Calculated properties

Q: What does r²SCAN give for Sc2CuAl3 (space group R-3m)?
A: The mass per unit volume is 3.81 g/cm³, the signed distance to the hull of all other phases (positive above) is -7 meV/atom, the cohesion energy is 4.31 eV/atom and the DOS(EF) is 0.66 per eV per atom.